We ran PBEsol on GeSiN2O in Cc and found that its mean electronic relative permittivity is 3.712.